InGa2P2Sb [Cm] by MACE-MPA-0 (machine-learned potential) (remark: without LO-TO splitting) → ω_max(Γ) 327 cm⁻¹
Sr4BiTe2Br [I4/mmm] by PET-OMat-S (machine-learned potential) (remark: without LO-TO splitting) → ω_max(Γ) 121 cm⁻¹